Simulation summary

compound & space group & functional & remark & polycrystalline longitudinal sound velocity [km/s] & v$_{t}$ (polycrystal) [km/s] & elastic Debye temperature θ$_{D}$ [K] \\
\hline
YAuAgAl & F-43m & PET-OMAD-S (machine-learned potential) & - & 3.402 & 0.923 & 117.4 \\
InGaAl6P4As4 & No. 44 & GFN1-xTB (tight binding) & - & 5.371 & 2.872 & 340.1 \\
Fe2Ir5Ni2 & C2/m & PBEsol & not the ground state & 5.293 & 2.946 & 417.8 \\
HfTa$_{3}$Sb$_{4}$ & R3 & PBEsol & - & 4.404 & 2.374 & 291.1 \\